DFT-LDA gives Nb2TaCr3C6 (P-6, hexagonal) a V/N of 10.5 Å^3/atom.
PET-MAD-S 1.6 (machine-learned potential) gives Mo4HfCN4 (Imm2, orthorhombic) a V/N of 10.8 Å^3/atom.
DFT (PBE) gives TiTaSi (P3212, trigonal) a V/N of 16.1 Å^3/atom.
r2SCAN meta-GGA gives Hf2LaKO6 (Fm-3m, cubic) (at a pressure of 9 GPa) a V/N of 13.3 Å^3/atom.
DFT (PBEsol) gives In2SbAs (P-4m2, tetragonal) a V/N of 31.1 Å^3/atom.
DFT (PBE) predicts that Ni2LaSi2 (I4/mmm, tetragonal) has a V/N of 16.4 Å^3/atom.
DFT (PBEsol) predicts that In4Au (C2/m, monoclinic) (+1.6% [010] uniaxial strain) has a V/N of 24.2 Å^3/atom.
DFT (PBEsol) gives SnSi3 (Cmcm) a V/N of 23.3 Å^3/atom.